DFT results

- decomposition of MoOI₂* into MoOI* and I* over the Mo/Si-terminated (110) facet of MoSi₂ in its tetragonal phase: r2SCAN+rVV10//rev-vdW-DF2 (remark: this method puts whole depositions too far uphill) reaction energy (each species adsorbed separately) 0.38 eV